Computed values

Compound	Symmetry	Theory	Remark	E_mix (ref. HfSe and HfTe, both I41md) [meV atom⁻¹]
Hf4Te3Se	C2	LDA	doubtful: it includes the strain energy of another functional's geometry	37.49
Hf2TeSe	Pc	RPA@r²SCAN	-	76.80
Hf4TeSe3	C2	LDA	doubtful: it includes the strain energy of another functional's geometry	41.57